DFT results

| formula | space group | functional | density of states within about 0.2 eV of the Fermi level [states/eV per atom] | mean Fermi velocity [10⁵ m/s] |
|---|---|---|---|---|
| MgIr2In | Fm-3m | r2SCAN+SOC | 0.306 | 8.111 |